Simulation summary

Task: estimate the r²SCAN result for Fe4Pt4Ni5 (I4/m).
Answer: electronic DOS in a window of about ±0.4 eV centered on the Fermi energy 0.598 states/eV per atom, spin polarization near the Fermi level -54.66 % and highest spin moment of any atom 3.304 μB